Computed values

C6H5CuOS (P212121) | HSE | theoretical E_g^dir 2.38 eV | bandgap calculated with spin–orbit coupling (SOC) 2.37 eV